DFT results

Formula; Symmetry; System; Theory; Remark; Result
K2Sb4O11; No. 12; -; r²SCAN; -; "vibrational free energy (50 K) 68 meV/atom; vibrational free energy (100 K) 65 meV/atom; vibrational free energy (200 K) 54 meV/atom; vibrational free energy (298 K) 35 meV/atom; vibrational free energy (600 K) -57 meV/atom; vibrational free energy (1000 K) -234 meV/atom"
La3ONS2; C2/m; -; r²SCAN; without LO-TO splitting; top optical phonon 533 cm-1
Ba4Ir3NbO12; No. 166; temperature: 600 K; r²SCAN; -; "frequency below which heat is carried in 100 nm grains (50%) 67 cm-1; frequency below which heat is carried in 100 nm grains (90%) 279 cm-1"
K3Bi3HfSe8; No. 166; -; r²SCAN+rVV10; -; energy of formation -1.04 eV/atom